crystal	space group	case	theory	result
orthorhombic HfCoAl2	Cmcm, no. 63	-	DFT-LDA	energy of formation -0.58 eV/atom
LuTiSi	P4/nmm	(001) surface	RPBE	adsorption energy of H by RPBE -0.10 eV
monoclinic CaY2Te4	P2/m, no. 10	-	DFT (r2SCAN)	density 4.95 g/cm³; energy above competing phases 11 meV/atom; cohesive energy 4.52 eV/atom
orthorhombic NaTl3S2	Pmc21, no. 26	-	r2SCAN+rVV10	energy of formation -0.59 eV/atom